Pt$_8$Si [Cmmm, #65] by DFT-PBEsol → V/N 15.2 Å³ per atom
As$_2$Cd$_2$Sr [P$\bar{3}$m1, #164] by r2SCAN+rVV10 → magnetic moment per atom 0.00 Bohr magnetons per atom
Al$_2$B$_6$Ca [Pbam, #55] by DFT-r2SCAN → V/N 9.6 Å³ per atom
AuPt [R$\bar{3}$m, #166] by phonons alone in PBEsol, at 300 K → electron mean free path λ (300 K) 12.9 nm
HfS$_6$Ti$_2$ [P2$_1$/m, #11] by DFT-r2SCAN → heat of formation -1.59 eV per atom
O$_2$SrTl$_2$ [P$\bar{3}$m1, #164] by DFT-r2SCAN → ε(0) 19.4
AgBiCl$_2$S [Cmcm, #63] by r2SCAN+D4 → magnetic moment per atom 0.00 Bohr magnetons per atom
KLi$_5$Se$_3$ [Amm2, #38] by r2SCAN+rVV10 → calculated band gap E$_g$ 3.12 eV